Calculated properties

DD-PBE0 on HSE06 geometries gives a vacancy of Ti in tetragonal SrTiO3 in I4/mcm (charge -1, spin 1/2, about C1 symmetry, nucleus: Sr with 12 O at 2.49 to 2.90 Å, 2.49 Å from the atom with the most spin) (remark: this charge is never the stable one; the state is in doubt; some of the distortion may be the host's own) a nuclear quadrupole coupling constant of ⁸⁷Sr of 23.2 MHz and a N↑ − N↓ in the atom's Voronoi cell of 0.000 electrons.